formula & space group & theory & calculated band gap [eV] \\
\hline
PdFeTe2 & P-3m1, no. 164 & HSE03 & 0.00 \\